transition-state theory on rev-vdW-DF2//r2SCAN+rVV10 gives the reaction Si2H6(g) → Si2H5* + H* (dissociative adsorption) at two neighbouring rebonded atoms at a step's foot (bare Si and bare Si) on clean Si(001)-2×1 with rebonded SB steps (4.73 nm² cell) (remark: r2SCAN+rVV10 missed its lab check on barriers; the steps were kept buckled, though a level form with spins is lower in some methods) a log10 of the rate of crossing the barrier in s⁻¹ (from the gas at 1 Torr, per free site, 400 °C) of 4.6, a log10 of the rate of crossing the barrier in s⁻¹ (from the gas at 1 Torr, per free site, 600 °C) of 3.9, a log10 of the rate of crossing the barrier in s⁻¹ (from the gas at 1 Torr, per free site, 800 °C) of 3.6 and a log10 of the rate of crossing the barrier in s⁻¹ (from the gas at 1 Torr, per free site, 1000 °C) of 3.3.

transition-state theory on HSE06-D3(BJ)//r2SCAN+rVV10 with a ωB97M-V cluster correction gives the etch step (*O)2GeF2 + H2O(g) → (*O)GeF2(OH) + *OH (H2O breaking the Ge-O back bond; once the site has reacted with 1 HF; Ge in place of the reacting Si atom) on single-silanol-terminated (101) surface of α-cristobalite SiO2 with a hydroxyl density of 4.9 nm⁻² (1.63 nm² surface cell) (remark: r2SCAN+rVV10 missed its lab check on barriers) a log10 of the rate of crossing the barrier in s⁻¹ (from the gas at 1 Torr, per free site, 25 °C) of -3.3, a log10 of the rate of crossing the barrier in s⁻¹ (from the gas at 1 Torr, per free site, 250 °C) of -1.5, a log10 of the rate of crossing the barrier in s⁻¹ (from the gas at 1 Torr, per free site, 600 °C) of -0.4, a log10 of the rate constant of crossing the barrier in s⁻¹ (from the adsorbed state, 25 °C) of 1.6, a log10 of the rate constant of crossing the barrier in s⁻¹ (from the adsorbed state, 250 °C) of 6.3 and a log10 of the rate constant of crossing the barrier in s⁻¹ (from the adsorbed state, 600 °C) of 8.9.

transition-state theory on RPBE//r2SCAN+rVV10 gives the reaction N-H* + HfI4 → N-HfI3* + HI (first ligand exchange) on β-Si3N4(0001) surface with 6.0 NH2/nm² and 6.0 NH/nm² (1.50 nm² surface cell) (remark: r2SCAN+rVV10 missed its lab check on barriers; a lower path may exist; the products lie above the transition state) a log10 of the rate of crossing the barrier in s⁻¹ (from the gas at 1 Torr, per free site, 200 °C) of -12.8, a log10 of the rate of crossing the barrier in s⁻¹ (from the gas at 1 Torr, per free site, 300 °C) of -10.8 and a log10 of the rate of crossing the barrier in s⁻¹ (from the gas at 1 Torr, per free site, 400 °C) of -9.4.

transition-state theory on r2SCAN+rVV10 gives the etch step (*Ge)(*GeH)(*Si)Si(OH) + HBr(g) → (*Ge)(*GeH)SiBr(OH) + *SiH (HBr breaking the Si-Si back bond) on (100) surface of Si0.5Ge0.5 whose dimers each carry OH on silicon and H on germanium, on alternate sides of the row (initial d(Si–O) = 1.66 Å, d(Si–Si) = 2.36 Å, d(Si–Ge) = 2.40 and 2.47 Å at the reacting Si, 2.36 Å bond cleaved, 1.22 nm² supercell) (remark: this method missed its lab check on barriers; a lower path may exist; one random arrangement of the alloy; other bonds change too) a log10 of the rate of crossing the barrier in s⁻¹ (from the gas at 1 Torr, per free site, 25 °C) of -9.9, a log10 of the rate of crossing the barrier in s⁻¹ (from the gas at 1 Torr, per free site, 250 °C) of -4.6, a log10 of the rate of crossing the barrier in s⁻¹ (from the gas at 1 Torr, per free site, 600 °C) of -1.7, a log10 of the rate constant of crossing the barrier in s⁻¹ (from the adsorbed state, 25 °C) of -6.5, a log10 of the rate constant of crossing the barrier in s⁻¹ (from the adsorbed state, 250 °C) of 1.8 and a log10 of the rate constant of crossing the barrier in s⁻¹ (from the adsorbed state, 600 °C) of 6.3.

transition-state theory on RPBE//r2SCAN+rVV10 predicts that the reaction SiH3CH3(g) → SiH3* + CH3* (dissociative adsorption) at the two atoms of one dimer (bare Ge and bare Ge) on H/Ge(001)-(2×1), H-covered everywhere but the reaction site (2.56 nm² surface cell) (remark: r2SCAN+rVV10 missed its lab check on barriers) has a log10 of the rate of crossing the barrier in s⁻¹ (from the gas at 1 Torr, per free site, 300 °C) of -14.2, a log10 of the rate of crossing the barrier in s⁻¹ (from the gas at 1 Torr, per free site, 400 °C) of -11.9 and a log10 of the rate of crossing the barrier in s⁻¹ (from the gas at 1 Torr, per free site, 500 °C) of -10.1.